* Ta₅Mo (P4/mmm, #123): DFT (PBEsol) bulk modulus 220 GPa